HfNi2Si2 [P4/nmm], Zr incorporated on the Hf sublattice (ZrHf), substituted fraction x = 1/8 by r2SCAN meta-GGA -> density of states within about 0.4 eV of the Fermi level 0.428 states/eV per atom